DFT results

With r²SCAN on PBEsol geometries, we obtain for structurally amorphous Mo60Si15C25 (melted and then quenched) (remark: some light atoms bonded to each other; a learned potential made the glass) a Mo share of the Fermi-level PDOS (approx.) of 95 %, a Si share of the Fermi-level PDOS (approx.) of 2 % and a C share of the Fermi-level PDOS (approx.) of 4 %.
Calculations on S randomly substituted for Ir in iridium [Fm-3m] (2.9 defects per 100 lattice sites) with r²SCAN on PBEsol geometries (remark: not fully relaxed) yield an approx. Ir share of PDOS(EF) of 100 % and an approx. S share of PDOS(EF) of 0.0 %.
Calculations on As randomly substituted for W in tungsten [Im-3m] (3.0 defects per 100 lattice sites) with r²SCAN on PBEsol geometries yield an approx. W share of PDOS(EF) of 99 % and an approx. As share of PDOS(EF) of 1 %.
Calculations on amorphous Mo45Si30C25 (melt-quenched) with r²SCAN on PBEsol geometries (remark: some light atoms bonded to each other; a learned potential made the glass) yield a Mo share of the Fermi-level PDOS (approx.) of 90 %, a Si share of the Fermi-level PDOS (approx.) of 5 % and a C share of the Fermi-level PDOS (approx.) of 5 %.